Computed values

Formula & Symmetry & Case & Method & Remark & Result \\
\hline
amorphous In-Ga oxide (In:Ga = 2:1) & - & O atom (bonded to 4 In; 3.82 Å from the defect) at an O vacancy holding one H (charge -1; as H on metal; the missing O was bonded to 2 In and 1 Ga; nearest metals Ga at 1.5 Å, In at 2.0 Å, In at 2.6 Å, In at 3.2 Å and Ga at 3.2 Å) & HSE06 on r2SCAN geometries & such values missed their lab check; a learned potential made the glass; it may ionize in a larger cell; metals trap two of the electrons, and in HSE06 such forms are almost never as stable as charge +1 & C_Q(¹⁷O) -2.94 MHz \\
(Zn, La) co-substituted perovskite SrZrO3 (1 Zn on Zr sites and 2 La on Sr sites per 8 formula units) & - & lowest arrangement found, stress-free, space group P1, pseudocubic axes a ≤ b ≤ c & PBEsol on r2SCAN+rVV10 geometries & not checked against measurements & mean Z*aa(Zr) 5.71 e; bb component of the Born effective charge tensor averaged over Zr sites 5.72 e; mean cc component of the Born effective charge tensor of Zr 5.75 e; mean Z*aa(Zn) 2.71 e; bb component of the Born effective charge tensor averaged over Zn sites 2.69 e; mean cc component of the Born effective charge tensor of Zn 2.59 e \\
GaN(0001) slab with its topmost Ga atoms present as 75% Ga–NH2 and 25% Ga–NH3 & - & band of the Ga-N stretch of NH2 bonded to Ga (mixed with the torsion of NH2 bonded to Ga; 11 modes per cell), 1.0 nm² cell & r2SCAN+rVV10 & the slab has an unscreened polarization field & mean bond distance of the stretching bonds 1.921 Å; Cartesian harmonic force constant k coupling the two atoms along their bond 11.2 eV/Å²; weight of the assigned motion in the band 75 % \\
4H-SiC & P63mc & Cl on C's site next to vanadium (V, which isn't a vacancy) on Si's site, 4H polytype, charge -1, spin 3/2, on the hexagonal site of C and the hexagonal site of Si, about Cs symmetry, nucleus: Si with 4 C at 1.85 to 1.90 Å, 2.78 Å from the atom with the most spin, mean of 2 alike & DD-PBE0 on HSE06 geometries & - & atomic spin population (Voronoi partitioning) 0.067 electrons \\
Si DB backed by three C atoms near the 4H-SiC(0001)/Al2O3 interface & - & 0.9 Å into the 4H-SiC from interface 1, the Si face, (0001), of 4H-SiC against Al2O3, total charge 0, reaction: Si-H + H′2 → Si-H′ + HH′ & HSE06 + transition-state theory with a kT/h prefactor & one path at one site in one model; this method missed its lab check & lg(kf/s⁻¹), ZPE-corrected, at 125 °C -9.5; lg(kf/s⁻¹), ZPE-corrected, at 400 °C -0.1; log10(k_reverse [s⁻¹]) at 125 °C, incl. ZPE -9.4; log10(k_reverse [s⁻¹]) at 400 °C, incl. ZPE -0.1 \\
HfSiO4 & I41/amd & B on Si's site next to Ti on Hf's site, in its lowest form at each charge & DD-r2SCAN & the pair may not be bound; not checked against measurements & trap level Et − Ev (2-/3-) 7.21 eV; pressure coefficient of ε(-2/-3) − EV 47 meV/GPa; shift per unit pressure of the (-2/-3) trap depth measured from the conduction band edge, EC − ET -23 meV/GPa \\
reactant complex of the gas-phase abstraction Ni(EtCp)2 + OH → Ni(cyclo[C(CH2CH2)CHCHCHCH])(EtCp) + H2O & - & doublet & PW6B95-D3(BJ)//ωB97X-D3(BJ) & not checked against measurements & H(298 K) − ΣH(free reactants, 298 K) -102.9 kJ mol⁻¹ \\
reaction Ir(MeCp)(chd)(g) + 9/4 N2H4(g) → Ir(s) + C6H6(g) + 9/2 HCN(g) + 15/4 H2(g) + 3/2 CH4(g) & - & chd: 1,3-cyclohexadiene & optB88-vdW//rev-vdW-DF2 & this method missed its lab check, putting depositions too far uphill & ΔEel for the reaction 2.39 eV; Gibbs free energy change at 200 °C for gaseous reactants and products each at 1 bar -4.06 eV; Gibbs free energy change at 300 °C for gaseous reactants and products each at 1 bar -5.14 eV; Gibbs free energy change at 400 °C for gaseous reactants and products each at 1 bar -6.23 eV \\
a bilayer of BiTeI (Te-Bi-I from the bottom) on BiTeI (I-Bi-Te from the bottom) in AcB AcB stacking & - & sites lettered from the bottom, anions in capitals & HSE06-D3(BJ) on r2SCAN+rVV10 geometries & not checked against measurements; sensitive to the layer spacing, which this method didn't relax & total energy minus that of the AcB CbA stacking -52.61 meV per unit cell \\
initially bare (100) surface of ZrN after replacing 9.5 N per nm² with 3 F each & - & reaction N(surface) + 3 HF(g) → 3 F(surface) + NH3(g), 0.84 nm² cell & RPBE//r2SCAN+rVV10 & not checked against measurements; a rebuilt layer, which a real surface needn't reach; its electronic state is in doubt & average reaction energy from zero to this coverage -3.13 eV; average reaction energy from 7.2 per nm² to this coverage -3.36 eV \\
OH-terminated m-HfO2(-111) (terminal OH: 2.3 nm⁻², bridging OH: 2.3 nm⁻²) & - & C atom (in C6H17HfN3; bonded to 2 H, N and Hf) of the adsorbed product of the step O-Hf(NMe2)3* + O → O-Hf(NMe2)2(NMeCH2)* + OH (earlier: Hf(NMe2)4 binds at O-H and loses NMe2 as HNMe2), coverage 0.76 per nm² & r2SCAN on r2SCAN+rVV10 geometries & the product may have lower forms & atoms-in-molecules (AIM) charge on C in the ground state 0.27 e; m_spin at the C site (ground state) 0.31 Bohr magnetons \\
gas-phase reaction Os(CO)5 → Os(CO)4 + CO & - & - & ωB97M-V//PBE0-D3(BJ) & this method missed its lab check; may be wrong, to judge by measurements & reaction Gibbs free energy at 700 K and 1 bar 58 kJ mol⁻¹ \\
second intermediate in Mo–O bond cleavage of MoO2(OH)-OMoO2OH (MoO3 cluster model) by H3PO4 in water & - & 4 further explicit waters, etchant at 1 mol/L, a path on which the metal first binds the new group; at this point: with the bond whole and a new group other than water on the metal & ωB97M-V/SMD//B3LYP-D4 & - & bond order (Wiberg) of the Mo–O linkage to the departing fragment 0.18; IAO net charge q(Mo) of the central atom 1.88 e; leaving O atom charge (IAO) -0.80 e \\
wurtzite ZnO & - & Mo at the Zn position (MoZn), net spin 1 μB at charge +3 and 2 μB at charge +2 & DD-r2SCAN + one-dimensional multiphonon theory with HSE06 coupling & other routes probably dominate; the repulsion is overstated; such values missed their lab check badly, and real capture can be far faster & hole trapping cross-section at 300 K, direct multiphonon mechanism, trap charge +2 before capture 2.8e-23 cm² \\
reaction Ti(N(CH3)2)3(Cp)* → Ti(CH3NCH2)(N(CH3)2)2(Cp)* + H* on Si-terminated C54-TiSi2(111) precovered with 17.6 Ti per nm² & - & 1.82 nm² cell & optB88-vdW//rev-vdW-DF2 & the same calculation in rev-vdW-DF2 missed its lab check on clean surfaces' barriers; the program warned about an electronic state; an adsorbed state may be short-lived & activation energy (Ea) relative to the adsorbed reactant state 0.39 eV \\
polar orthorhombic (Pca21) HfO2 with Gd on 6.25% of the cation sites and F on 3.12% of the anion sites & - & stress-free, one quasi-random Hf30Gd2O62F2 cell, uniform polarization reversal with oxygen crossing the cation planes, through Pbcm & DFT-LDA & the same calculation in r2SCAN+rVV10 missed its lab check; real films switch at far lower fields & Ec (intrinsic, max. path slope, forward) 21.9 MV/cm; intrinsic coercive field from max. dE/dP along the path, backward switching 20.4 MV/cm \\
CH3CH2OH* → CH3CHOH* + H* on Rh(111) with 2.5 nm⁻² of preadsorbed N,N'-dimethylacetamidinate & - & 1.57 nm² cell, Me-amd: N,N'-dimethylacetamidinate & rev-vdW-DF2 & - & transition-state C–H bond length for the bond being broken 1.57 Å; abs(ν_imag) at the TS, rigid slab 654 cm-1; q_Bader(ads) at the TS -0.06 e; zero-point energy contribution to the forward activation barrier -0.16 eV \\
1T-HfS2 & - & B at the S position (BS), with the pure elements as reservoirs & r2SCAN+rVV10 with HSE06 band edges & not checked against measurements & defect formation enthalpy with the Fermi energy at midgap 5.01 eV; defect charge state q (EF at midgap) 3 e \\
aqueous etch step in which water breaks the Si-H bond of Si(SiH3)2F-H (cluster model for silicon) with the aid of H3PO4 & - & 3 further explicit waters, etchant at 1 mol/L, associative path & ωB97M-V/SMD//B3LYP-D4 & this method missed its lab check & electronic energy of the post-reaction complex with respect to the separated reactants -82.0 kJ mol⁻¹ \\
amorphous indium gallium oxide with an atomic In:Ga ratio of 1:5 & - & O atom (of a hydroxyl; neighbours Ga at 1.90 Å (which has 4 O), In at 2.27 Å (6 O), In at 2.35 Å (6 O); H at 0.972 Å; 0.97 Å from the defect) at interstitial H (charge +1; as a hydroxyl; nearest metals Ga at 2.3 Å, In at 2.6 Å, Ga at 2.7 Å, In at 2.9 Å and In at 2.9 Å) & LAK on r2SCAN geometries & such values missed their lab check; a learned potential made the glass & C_Q(¹⁷O) -6.83 MHz; EFG asymmetry parameter η 0.79 \\
reaction Ta(N(CH3)2)5* → Ta(N(CH3)2)4* + N(CH3)2* on N-terminated ε-TaN(10-11) & - & - & rev-vdW-DF2 & this method missed its lab check & activation energy (Ea) relative to the adsorbed reactant state 0.24 eV; TS energy vs. gas-phase reactant -2.42 eV \\
CsCl-type NiAl bicrystal with Co-for-Ni substitution at its Σ5 (210)[001] symmetric tilt boundary & - & 5.45 solute atoms per nm² & DFT-LDA & the solute's site lies off the boundary plane; the functionals differ on the solute's moment & Co impurity moment 0.00 Bohr magnetons \\
zinc-blende GaP & - & native Ga interstitial (Ga_i), net spin 0 μB at charge +3 and 1 μB at charge +2 & HISS & such values missed their lab check & PL FWHM (0 K, electron capture, initial charge +3) 0.17 eV; spectral width of the emission at T = 0 K (h⁺ capture, initial q = +2) 0.17 eV \\
V_N + 2F defect close to the interface of Si3N4 on the polar faces of Al0.25Ga0.75N & - & 1.2 Å into the amorphous Si3N4 from interface 1, the metal face, (0001), of Al0.25Ga0.75N against Si3N4 & HSE06 hybrid DFT & one site in one model & total spin magnetization in charge state +1 0.00 Bohr magnetons \\